First-principles data

crystal; symmetry; functional; remark; highest phonon wavenumber at q = 0 (without LO–TO splitting) [cm^-1]
tetragonal Ca-Sc-In compound CaSc₂In₃; P4/mmm; GGA-PBEsol; without LO-TO splitting; 194